Computed values

Task: estimate the r²SCAN result for BeCN₂ [I4̄2d, No. 122].
Answer: lattice constant a 7.721 Å, c lattice constant 5.063 Å, mass density 2.158 g/cm3 and average nearest-neighbor distance 1.347 Å

Task: estimate the HSE06+D3 result for C2HCl5 [Pnma] (at 2 GPa).
Answer: lattice constant a 10.23 Å, b-axis length 10.16 Å, c lattice constant 5.881 Å, mass density 2.198 g/cm3, average nearest-neighbor distance 1.558 Å and minimum first-shell distance around C 1.089 Å